First-principles data

DFT (r2SCAN) run on TiW7 (P-4m2), Ag substituting for Ti, 1 in 4 finished: substitution energy = 3.02 eV
DFT (PBEsol) run on Pb5CdSe3Te3 (P3m1), S substituting for Te (site 3 of 3), 1 in 12 finished: substitution energy = -0.24 eV
N12 run on PdSrF4 (No. 140), K_Sr, substituted fraction x = 1/4 (remark: doubtful: it includes the strain energy of another functional's geometry) finished: substitution energy = 4.45 eV
r2SCAN+rVV10 run on KNa2Cu3P2 (R-3m), Zn substituting for Cu, 1 in 12 finished: substitution energy = 0.49 eV
DFT (r2SCAN) run on tetragonal strontium titanium trioxide, Mo_Ti, substituted fraction x = 1/8 finished: substitution energy = 4.18 eV
DFT-LDA run on SnTi2Mg (No. 123), Pb_Mg, substituted fraction x = 1/8 (remark: doubtful: it includes the strain energy of another functional's geometry) finished: substitution energy = 0.33 eV
DFT (r2SCAN) run on C40 chromium disilicide (No. 180), Hf_Cr, substituted fraction x = 1/9 finished: substitution energy = 0.97 eV
DFT (PBEsol) run on Ga3S4 (No. 141), Zn_Ga (4-fold site), substituted fraction x = 1/12 finished: substitution energy = -0.85 eV
hybrid DFT (HSE06) run on MgCa2S3 (No. 164), Sb_Mg, substituted fraction x = 1/4 (remark: doubtful: it includes the strain energy of another functional's geometry) finished: substitution energy = 4.79 eV
DFT-LDA run on In3Pt2 (No. 164), Ir_In (6-fold site), substituted fraction x = 1/18 (remark: doubtful: it includes the strain energy of another functional's geometry) finished: substitution energy = 2.40 eV
HSE06+D3(BJ) run on Ag2AuS2 (No. 139), N_S, substituted fraction x = 1/10 finished: substitution energy = 3.96 eV
DFT (r2SCAN) run on ZnPtSr (No. 194), Mg_Zn, substituted fraction x = 1/8 finished: substitution energy = 0.28 eV
mBEEF run on RuLaSi2 (No. 11), Ba_La, substituted fraction x = 1/8 (remark: doubtful: it includes the strain energy of another functional's geometry) finished: substitution energy = 1.83 eV
r2SCAN+rVV10 run on Cs2KInCl6 (Fm-3m), Pb substituting for In, 1 in 4 finished: substitution energy = 2.21 eV
SevenNet-l3i5 (machine-learned potential) run on CrTa2B2 (No. 127), Ti_Cr, substituted fraction x = 1/6 finished: substitution energy = 0.02 eV
hybrid DFT (HSE06) run on SrHfO3 (Pnma), Ba substituting for Sr, 1 in 8 (remark: doubtful: it includes the strain energy of another functional's geometry) finished: substitution energy = 0.23 eV
hybrid DFT (HSE06) run on RuO2 (ruthenia) (No. 205), Au_Ru, substituted fraction x = 1/16 finished: substitution energy = 4.32 eV
r2SCAN+SOC run on MoP (molybdenum monophosphide) (No. 156), Ca_Mo, substituted fraction x = 1/18 (remark: doubtful: it includes the strain energy of another functional's geometry) finished: substitution energy = 1.54 eV
DFT (r2SCAN) run on Ga4Al4NP7 (P1), Cd substituting for Ga (site 1 of 4), 1 in 8 finished: substitution energy = 1.74 eV
PET-OMat-S (machine-learned potential) run on half-Heusler RhThSb, P_Sb, substituted fraction x = 1/8 finished: substitution energy = 0.41 eV
optB88-vdW run on PbZnBa (No. 194), Cu_Zn, substituted fraction x = 1/8 (remark: doubtful: it includes the strain energy of another functional's geometry) finished: substitution energy = 0.69 eV
r2SCAN+rVV10 run on ScFe6Ga6 (C2/m), Si substituting for Ga (site 2 of 3), 1 in 12 (remark: doubtful: it includes the strain energy of another functional's geometry) finished: substitution energy = -0.09 eV
DFT (PBEsol) run on SrNiAl2 (Cmcm), Si substituting for Al, 1 in 16 finished: substitution energy = -0.44 eV
MS-B86bl run on CuFeTa4 (No. 124), Al_Fe, substituted fraction x = 1/4 (remark: doubtful: it includes the strain energy of another functional's geometry) finished: substitution energy = 0.12 eV